First-principles data

| Crystal | Space group | Method | Remark | Mixing energy relative to La2AlGa and La2AlGe in the Amm2 structure [meV per atom] |
|---|---|---|---|---|
| La6Al3Ga2Ge | C2 | SCAN | doubtful: it includes the strain energy of another functional's geometry | -2.620 |